Q: What does r2SCAN on HSE06 geometries give for the Si(B)-V(N) associate in boron nitride (F4̄3m, cubic) (charge -1, spin 1/2, about C1 symmetry, nucleus: Si with 3 N at 1.89 to 1.97 Å and 3 B at 2.00 to 2.14 Å, part of the defect, 2.14 Å from the atom with the most spin) (remark: the isotropic part lacks core polarization)?
A: The ²⁹Si a_iso is 29.8 MHz and the anisotropic part b of the silicon-29 hyperfine interaction (where A∥ = a + 2b) is -30.7 MHz.

Q: What does DFT (r2SCAN) give for an unsupported 1.08-nm-thick nanosheet with (0001) faces, made of osmium (P6₃/mmc, hexagonal) (slab of 5 atomic layers, ordered N adlayer (7.7 atoms/nm²) on the top surface, 300 K, transport along [112̄0]) (remark: not checked against measurements)?
A: The ballistic conductance per unit width at E − EF = -0.2 eV is 13.8 G₀/nm, the ballistic conductance per unit width at E − EF = -0.1 eV is 14.5 G₀/nm, the ballistic conductance per unit width at E − EF = +0.1 eV is 14.9 G₀/nm and the ballistic conductance per unit width at E − EF = +0.2 eV is 14.9 G₀/nm.

Q: What does hybrid DFT (HSE06) give for V(Y) in cubic yttrium oxide (Y site, CN = 6 (O), d_avg = 2.28 Å, M = 3 μB (q = +2), 2 μB (q = +1)) (remark: the spin is unsure; the carrier changes its orbital on the way; the host also self-traps holes; such barriers missed their lab check, and real ones can be far lower)?
A: The Marcus barrier height for hole trapping at the defect with charge +1 is 0.05 eV.

Q: What does LC-ωPBE-D3(BJ)/SMD//B3LYP-D4 give for the aqueous scission of the germanium–silicon bond in GeH₂(OH)-SiH₃ (a molecular model for SiGe) by HF in the presence of H₃O⁺ (3 additional explicit water molecules, 1 M preassociated etchant, alternative associative pathway, not the lowest path found) (remark: this method missed its lab check; ωB97M-V's barriers for Ge and SiGe are far above those from measured etch rates)?
A: The maximum Gibbs energy rise from the reactants or any minimum to a later transition state at 25 °C is 182.8 kJ mol⁻¹.

Q: What does DFT (r2SCAN) give for a single additional Ni atom in palladium silicide (P6̄2m, hexagonal) (on a Pd site, having kicked out the Pd atom)?
A: The Bader charge on Ni is -0.15 e, the local magnetic moment on Ni is 0 μ_B, the relaxation volume is 13.1 Å^3, the d_min(Ni-Si) is 2.30 angstrom and the d_min(Ni-Pd) is 2.63 angstrom.

Task: estimate the DFT (r2SCAN) result for V solute in nickel monoaluminide (Pm3̄m, cubic) (chemical potentials bounded by the elemental phases or spontaneous vacancy formation, competing compounds not considered) (remark: this method missed its lab check; this route is in doubt).
Answer: activation energy for Ni-vacancy-mediated diffusion at equilibrium under Ni-rich conditions, referenced to the most stable site 5.30 eV and Al-rich equilibrium activation enthalpy of diffusion via V_Ni, with its most stable site as the zero of energy 2.78 eV

Task: estimate the LAK on r2SCAN geometries result for an O atom (bonded to 4 Zn; 3.74 Å from the defect) at interstitial H (charge -1; as a hydroxyl; nearest metals Zn at 2.5 Å, Zn at 2.6 Å, Zn at 2.6 Å, Zn at 2.7 Å and In at 2.7 Å) in amorphous In-Zn oxide (In:Zn = 1:5) (remark: such values missed their lab check; a learned potential made the glass; it may ionize in a larger cell; metals trap two of the electrons, and in HSE06 such forms are almost never as stable as charge +1; includes a lasting rearrangement of the glass).
Answer: ¹⁷O quadrupolar coupling constant C_Q -2.07 MHz

Q: What does DFT (r2SCAN) give for the V_Sc–Br complex in scandium trialuminide (Pm3̄m, cubic) (Br coordinated by 12 Al)?
A: The d_min(Br-Al) is 2.88 angstrom and the d(Br–V_Sc) with the vacancy at the nearest ideal Sc site is 0.00 angstrom.

Q: What does HSE06 on r2SCAN geometries give for an O atom (bonded to 1 In and 2 Ga at 1.87 to 2.08 Å) in amorphous InGaO_x (In/Ga = 1/2) (defect-free quenched configuration #6) (remark: such values missed their lab check; a learned potential made the glass)?
A: The ¹⁷O quadrupolar coupling constant C_Q is 5.78 MHz.

Q: What does DD-r2SCAN give for Hf on Al's site next to Si on Al's site in theta-Al2O3 (C2/m) (in its lowest form at each charge) (remark: not checked against measurements)?
A: The Ω_rel for q = -2 with EF at the valence-band maximum is 15.0 Å^3, the Ω_rel for q = -2 with EF at the conduction-band minimum is 0.5 Å^3, the linear strain dependence of the formation energy under in-plane biaxial tension on (001), defect charge -2, Fermi level pinned at the valence band edge is -153 meV/% and the strain derivative of the defect formation energy under uniaxial tension along [100], charge state -2, Fermi level at the VBM is 7 meV/%.

Task: estimate the HISS result for the V_O+H complex in a-InWO with In:W = 14:1 (averaged over sites) (remark: a learned potential made the glass; not checked against measurements; single trapped electrons weren't searched, and may be lower in hybrids; some of its traps are shallow in r2SCAN, and may ionise in a larger cell; leaves out sites that trap nothing; at some sites another trap is over 1 eV lower).
Answer: (+/-) charge transition level below the CBM -0.84 eV and position of the +1/-1 charge-state transition below the conduction band bottom, once each charge state has taken any downhill hop -0.91 eV

Task: estimate the hybrid DFT (HSE06) result for the N_O defect near the Al₂O₃-on-Al₀.₂₅Ga₀.₇₅N(0001) interface (0.7 Å from interface 1 into the amorphous Al₂O₃ layer, Ga-polar Al₀.₂₅Ga₀.₇₅N(0001) in contact with a-Al₂O₃, site with 2 Al, 1 Ga nearest neighbours) (remark: one site in one model; this method missed its lab check).
Answer: thermodynamic charge-state transition energy (0/-1) measured from the valence band top of amorphous Al₂O₃ 2.73 eV and trap depth below the conduction band of amorphous Al₂O₃, 0/-1 transition 2.71 eV

Task: estimate the RPBE on rescaled r2SCAN geometries result for Ar trapped at a vacancy of Ru in RuO2 (P42/mnm) (Ar next to 6 O) (remark: not checked against measurements; run without spin, though r2SCAN would give the crystal moments; the small cell strains the interstitial, raising its energy).
Answer: vacancy trapping energy of interstitial argon neglecting zero-point energy (positive when trapping is favorable) 4.28 eV and trapping energy of interstitial argon at the vacancy (positive if trapping is favourable, including r2SCAN zero-point energy) 4.29 eV

Q: What does rev-vdW-DF2 give for the step 1,3-cyclohexadiene* → cyclo[CH₂CHCHCHCHCH]* + H* on Mo(110) bearing a precoverage of 3.6 PF₃ per nm² (1.12 nm² cell, chd: 1,3-cyclohexadiene) (remark: this method missed its lab check on clean surfaces' barriers)?
A: The activation barrier relative to the adsorbed reactant is 0.20 eV and the ETS(covered) − ETS(clean), both relative to the gas phase is -0.05 eV.

Q: What does DFT (r2SCAN) give for an O atom (bonded to 3 In; 3.07 Å from the defect) at an O vacancy holding one H (charge -1; as H on metal; the missing O was bonded to 2 In and 1 Ga; nearest metals In at 2.0 Å, Ga at 2.2 Å, In at 2.3 Å, In at 3.4 Å and Ga at 3.6 Å) in In-Ga-Zn oxide (amorphous, 3:1:1 metal atomic ratio) (remark: not checked against measurements; a learned potential made the glass; metals trap two of the electrons, and in HSE06 such forms are almost never as stable as charge +1; without the cell's charged background, about 0.2 eV higher per unit of positive charge; with the core hole its sign may differ)?
A: The initial-state O 1s binding energy relative to the average for oxygen in the defect-free film is -0.61 eV and the initial-state ΔBE(O 1s) vs. the same atom without the defect is -0.43 eV.

Q: What does RPBE on rescaled r2SCAN geometries give for He trapped at a vacancy in Pd (Fm-3m) (remark: not checked against measurements; run without spin, though r2SCAN would give the crystal moments)?
A: The log10 of the vacancy concentration per host atom required to trap 50% of the He at 100 °C is -34.4, the log10 of the vacancy concentration per host atom required to trap 50% of the He at 400 °C is -18.6 and the log10 of the vacancy concentration per host atom required to trap 50% of the He at 800 °C is -11.3.

Q: What does optB88-vdW//rev-vdW-DF2 give for H₂ on MnP-type RhSi(011) (axes b < a < c), Si termination, precovered with 18.9 F per nm² (simulation cell of 1.58 nm² in the surface plane) (remark: the same calculation in rev-vdW-DF2 missed its lab check on clean surfaces; the surface itself rearranges; the layer rearranges into a lower form than its reference; an adsorbed state may be short-lived; the layer has a lower arrangement that the search missed; may include a further rebuilding of the surface)?
A: The adsorption energy E_ads (negative = bound) is -0.09 eV and the change in E_ads with respect to the pristine surface (positive = less strongly bound) is -0.02 eV.

Task: estimate the hybrid DFT (HSE06) result for Au(Zr) in monoclinic zirconia (charge -2, spin 1/2, about C1 symmetry, nucleus: Zr with 7 O at 2.07 to 2.30 Å, 3.05 Å from the atom with the most spin) (remark: hardly checked against measurements for such a metal; the isotropic part is numerically unsure by about 3 MHz; the isotropic part lacks core polarization).
Answer: smallest-magnitude principal value of the ⁹¹Zr hyperfine tensor 3.04 MHz, A(⁹¹Zr) principal value (middle in magnitude) 3.51 MHz and ⁹¹Zr principal hyperfine coupling constant of largest magnitude 3.96 MHz

Q: What does RPBE//rev-vdW-DF2 give for H* on EtCp-precovered Ir(211) (1.6 EtCp/nm²) (simulation cell of 1.82 nm² in the surface plane) (remark: the same calculation in rev-vdW-DF2 missed its lab check on clean surfaces; the clean surface's cell may differ in width)?
A: The change in E_ads with respect to the pristine surface (positive = less strongly bound) is 0.01 eV.

Q: What does transition-state theory on r2SCAN+rVV10 give for the reaction Se-Se + H2 → Se-H + H-Se of one molecule with one Se-Se bond in amorphous As2Se3 (at one 2.36 Å bond picked as typical, with the attacked Se bonded to 1 Se and 1 As, and the leaving Se to 1 Se and 1 As at an angle of 97° to the bond) (remark: not checked against measurements; a learned potential made the glass; other bonds change too; may be several orders of magnitude too high; no tunnelling or back reaction)?
A: The intrinsic rate constant at 25 °C with the molecule in place at the bond (log10 of the value in s⁻¹) is -3.6 and the log10 of the reaction rate per bond in s⁻¹ at 25 °C, in equilibrium with the gas at 1 bar is -19.4.

Task: estimate the HSE06 on r2SCAN geometries result for an interstitial Ni in p-OSG (SiCOH), CH3/Si = 2/3 (charge: 0, configurational average over supercells) (remark: not checked against measurements; the glass is a bond-switching model; a saddle is unconfirmed).
Answer: migration barrier over 10 Å from the lowest-energy site 1.57 eV

Task: estimate the TASK on r2SCAN geometries result for diamond (space group Fd-3m) doped with 3.12 at.% substitutional indium on carbon sites (5.5×10²¹ atoms/cm³) (periodic neutral impurities, r2SCAN lattice of the undoped host, spin-orbit coupling neglected) (remark: not checked against measurements; its carriers are neither clearly free nor bound).
Answer: E(lowest split CBM level, doped) − E_CBM(undoped) 0.207 eV, spectral weight of the lowest level formed by splitting of the conduction band edge Ec 73 %, doping-induced shift of the second-lowest level of the split conduction band edge 1.192 eV and spectral weight of the first excited sublevel of the split conduction band minimum (CBM) 10 %

Q: What does DFT (r2SCAN) give for an O atom (bonded to 2 In and 2 Ga; 2.86 Å from the defect) (the higher in coupling of 2 such) at an O vacancy with one H 3.5 Å away (charge -1; as H on metal; the missing O was bonded to 3 In and 1 Zn; the metals nearest to the vacant site are Zn at 1.5 Å, Zn at 1.7 Å, Zn at 1.8 Å, Zn at 2.4 Å and Zn at 3.2 Å) in amorphous InGaZnO4 (remark: such values missed their lab check; a learned potential made the glass; metals trap two of the electrons, and in HSE06 such forms are almost never as stable as charge +1; includes a lasting rearrangement of the glass)?
A: The ¹⁷O quadrupolar coupling constant C_Q is 2.26 MHz and the quadrupolar asymmetry parameter ηQ is 0.42.

Task: estimate the hybrid DFT (HSE06) result for Zn on Ti's site in anatase TiO2 (I41/amd) (net spin 2 μB at charge +2 and 1 μB at charge +1) (remark: the same atoms are lower as another defect; the carrier changes its orbital on the way; the host also self-traps holes; such barriers missed their lab check, and real ones can be far lower).
Answer: Marcus barrier height for hole trapping at the defect with charge +1 0.06 eV

Task: estimate the LAK ΔSCF on r2SCAN geometries result for a Ga atom (neighbours O at 1.87, 1.87, 1.94, 1.99 and 2.07 Å; nearest metal In at 3.20 Å) in amorphous InGaO_x (In/Ga = 3/1) (defect-free quenched configuration #5) (remark: not checked against measurements; a learned potential made the glass).
Answer: Ga 2p BE shift vs. mean Ga BE of the defect-free film 0.21 eV

Task: estimate the rev-vdW-DF2 result for Al(Me-amd)(C2H5) adsorbed on Al/Cu-terminated η2-CuAl(001) (axes b < c < a) (Me-amd: N,N'-dimethylacetamidinate).
Answer: shortest Al–Cu bond length between adsorbate and surface 2.41 angstrom, d_min(Al_ads-Al_surf) 2.88 angstrom, shortest N–Al bond length between adsorbate and surface 1.99 angstrom, shortest C–Al bond length between adsorbate and surface 2.08 angstrom, largest Al-C bond length inside the adsorbate 2.52 angstrom and longest C–C bond in the adsorbed species 1.54 angstrom

Q: What does r2SCAN+rVV10 give for a Pbcn Hf₀.₅Zr₀.₅O₂ (111) slab in vacuum (8 cation layers) (indices based on a 4.9 × 5.7 × 5.2 Å unit cell, layered Hf/Zr ordering, bare surfaces) (remark: not checked against measurements; it may have no barrier to the lower form; only metastable)?
A: The average bond length d_avg in cation layer 7 counted from the side where the vacuum level is higher is 2.088 angstrom and the average bond length d_avg in cation layer 8 counted from the side where the vacuum level is higher is 2.057 angstrom.

Task: estimate the G0W0@ωB97X-D3(BJ)//ωB97X-D3(BJ) result for gaseous ZnCl2(OMe2) (name: dichloro(dimethyl ether)zinc) (remark: not checked against measurements).
Answer: binding energy of occupied level 14 counted down from the HOMO, degenerate levels counted once 17.9 eV, binding energy of occupied level 15 counted down from the HOMO, degenerate levels counted once 18.5 eV, binding energy of occupied level 16 counted down from the HOMO, degenerate levels counted once 22.7 eV, binding energy of occupied level 17 counted down from the HOMO, degenerate levels counted once 24.1 eV, binding energy of occupied level 18 counted down from the HOMO, degenerate levels counted once 24.6 eV and binding energy of occupied level 19 counted down from the HOMO, degenerate levels counted once 33.6 eV

Q: What does HISS + one-dimensional multiphonon theory with HSE06 coupling give for Cd(Sn) in cassiterite (tin dioxide) (total spin moment of 3 μB in the +1 charge state and 2 μB in the 0 charge state, with a metastable structure in the 0 charge state) (remark: such values missed their lab check badly, and real capture can be far faster)?
A: The hole capture cross-section σp at 300 K via direct multiphonon emission, defect charge q = 0 before capture is 1.4e-16 cm².

Task: estimate the rev-vdW-DF2//r2SCAN+rVV10 result for the reaction PH2* + H* → PH* + H2(g) (elimination from an adsorbed fragment; the group's H leaves with the other site's H) at the two atoms of one dimer (Ge-PH2 and Ge-H) on Ge(001)-(2×1) with all other surface sites capped by H (2.56 nm² slab cell) (remark: not checked against measurements; the path's product lies well above the lowest).
Answer: reaction energy ΔEr to the isolated products 1.88 eV, E_rxn, adsorbed final state, no desorption 1.82 eV and desorption energy E_des (gaseous product) 0.05 eV

Q: What does hybrid DFT (HSE06) give for the Sr(Hf)-W(Hf) associate in monoclinic hafnium oxide (P2₁/c, monoclinic) (charge -1, spin 1/2, about C1 symmetry, nucleus: O with 3 Hf at 2.08 to 2.37 Å, 1 W at 2.23 Å and 1 O at 2.33 Å, 2.23 Å from the atom with the most spin)?
A: The isotropic hyperfine interaction with the oxygen-17 nucleus is -1.41 MHz, the A_dip(¹⁷O) (A∥ = A_iso + 2A_dip) is -3.13 MHz, the ¹⁷O quadrupolar coupling constant CQ is -2.08 MHz, the electric field gradient asymmetry parameter is 0.88, the spin-up minus spin-down electron count in the atom's Voronoi cell is 0.024 electrons and the integrated p spin density inside the atomic PAW sphere is 0.004 electrons.

Task: estimate the rev-vdW-DF2//r2SCAN+rVV10 result for the reaction SiH4(g) → SiH3* + H* (dissociative adsorption; SiH3 goes to the As atom and H to the In atom) at two bonded surface atoms (bare In and bare As) on clean InAs (110) (1.57 nm² slab cell) (remark: not checked against measurements).
Answer: pre-reaction adsorption energy, negative when bound -0.27 eV, overall reaction energy, from the separated reactants to the product 0.75 eV and reaction energy relative to the separated reactants, product at the best site found -0.30 eV